First-principles data

rubidium tetrahydridoborate(001) surface (P4₂/nmc) by DFT (r2SCAN) → specific surface energy 0.12 J/m²
Tl2Re3Cl18 (P1), (011) surface by r2SCAN+rVV10 (remark: may be polar) → specific surface energy 0.15 J/m²
Mg₉Sb₄As₂(401) surface (C2/m) by r2SCAN+rVV10 → specific surface energy 0.61 J/m²
SrLuMgZr₂N₅(112̄0) surface (R3m) by DFT (r2SCAN) → specific surface energy 2.13 J/m²
La₅RuTl₂ intermetallic (Pbam), (010) face by DFT (r2SCAN) → specific surface energy 0.78 J/m²
Zr₂Re₂OsZn intermetallic (Cmcm), (001) face by DFT (r2SCAN) → specific surface energy 2.27 J/m²
BaHg2(AsO4)2 (P21/c), (210) surface by DFT (r2SCAN) (remark: perhaps lowered by a distortion) → specific surface energy 0.42 J/m²
lithium calcium gold silicide (LiCa₄AuSi₂) (I4/mcm), (301) face by DFT (r2SCAN) → specific surface energy 0.79 J/m²
tungsten manganese boride (W₂MnB₂) (P4/mbm), (310) face by DFT (r2SCAN) → specific surface energy 3.35 J/m²
lithium hafnium manganese hydride (LiHfMnH₆) (F4̄3m), (111) face, no spin by DFT (r2SCAN) (remark: may be polar) → specific surface energy 1.40 J/m²
potassium mercury telluride (K₂HgTe₂) (I4̄2d), (110) face by r2SCAN+rVV10 → specific surface energy 0.26 J/m²
rock salt lead monoselenide(100) surface by DFT (r2SCAN) → specific surface energy 0.25 J/m²
ZnAl2Se4 (I-4), (121) surface by DFT (r2SCAN) → specific surface energy 0.61 J/m²
MgGaBi (P3m1), (02-21) surface by r2SCAN+rVV10 (remark: perhaps lowered by a distortion) → specific surface energy 0.32 J/m²
titanium vanadium oxide (TiV₂O₄) (Fd3̄m), (331) face by r2SCAN+U → specific surface energy 1.77 J/m²
La₃Ni₄ intermetallic (Cmcm), (021) face, no spin by DFT (r2SCAN) → specific surface energy 0.92 J/m²
cesium silver oxide (Cs₃AgO) (Pm3̄m), (100) face by DFT (r2SCAN) → specific surface energy 0.11 J/m²
K3Na2SiP3 (P21/c), (10-1) surface by DFT (r2SCAN) → specific surface energy 0.34 J/m²
scandium cobalt silicide (Sc₂Co₃Si) (P6₃/mmc), (101̄2) face, no spin by DFT-PBEsol → specific surface energy 2.14 J/m²
thorium iron silicide (Th₂Fe₉Si) (P3m1), (011̄2) face by DFT (r2SCAN) → specific surface energy 1.97 J/m²
cesium magnesium beryllium fluoride (Cs₂Mg₂Be₃F₁₂) (P2₁3), (100) face by DFT (r2SCAN) → specific surface energy 0.60 J/m²
zirconium platinum carbide (Zr₅Pt₃C) (P6₃/mcm), (0001) face by DFT (r2SCAN) → specific surface energy 1.92 J/m²
copper nickel oxide (CuNiO₃) (R3c), (011̄2) face by DFT (r2SCAN) → specific surface energy 1.12 J/m²
cobalt palladium sulfide (CoPd₇S₂) (P1), (101) face by DFT (r2SCAN) → specific surface energy 1.23 J/m²